formula	space group	system	theory	result
tetragonal Au₃Pd₄	I4/mmm, tetragonal	-	r2SCAN	electronic density of states near the Fermi level (within about 0.2 eV) 0.969 states/eV per atom
hexagonal Si₂Sn	P6/mmm, hexagonal	-	LDA	electronic density of states near the Fermi level (within about 0.2 eV) 0.530 states/eV per atom; average electron speed at the Fermi level 11.79 10⁵ m/s
tetragonal Ca₂IrNi₃P₄	P-4m2, tetragonal	-	HSE06	electronic density of states near the Fermi level (within about 0.2 eV) 0.426 states/eV per atom
RuAl3	P63/mmc	-	PBEsol	electronic density of states near the Fermi level (within about 0.2 eV) 0.262 states/eV per atom
rhombohedral Pb₄Pd₃	R-3m, rhombohedral	on the lattice of Pd3Sn4	r2SCAN	electronic density of states near the Fermi level (within about 0.2 eV) 0.365 states/eV per atom
Ti6InSn	Pmm2	-	r2SCAN	electronic density of states near the Fermi level (within about 0.2 eV) 0.949 states/eV per atom
tetragonal AuCuSn	I4/mmm, tetragonal	+3% biaxial strain in the (001) plane, other dimensions held	r²SCAN+SOC	electronic density of states near the Fermi level (within about 0.2 eV) 0.311 states/eV per atom; E(ε) − E(0) 19.25 meV per atom; avg. in-plane stress (+ = tension) 5.206 GPa
Pd8Al	I4/mmm	at 1.5 GPa	mBEEF	electronic density of states near the Fermi level (within about 0.2 eV) 1.001 states/eV per atom